Calculated properties

compound & space group & functional & V/N [A^3/atom] \\
\hline
Rb2Pt3Nb2O12 & C2/m & r2SCAN+rVV10 & 16.6 \\